Computed values

When the recoil ejection of Si from the surface of NH<sub>2</sub>- and NH-bearing amorphous Si<sub>3</sub>N<sub>4</sub> in reconstructed form, with HF added at 3.4 per nm² (kick along the outward normal to the Si atom and not to its ligands, which has 3 Si-N and 1 Si-F bonds to the surface or its ligands and lies 2.02 Å below the highest atom, 1.16 nm² cell at 0 K) is calculated with r2SCAN meta-GGA (remark: a learned potential made the glass), the mean length of its Si-N bonds to the surface or its ligands (before the kick) is 1.7 Å, the length of its Si-F bond to the surface or its ligands (before the kick) is 1.60 Å, the Bader effective charge of the struck silicon atom before momentum transfer is 3.14 e, the mean partial charge from Bader analysis on the fluorine attached to it before momentum transfer is -0.86 e and the mean partial charge from Bader analysis on the nitrogen attached to it before momentum transfer is -2.00 e.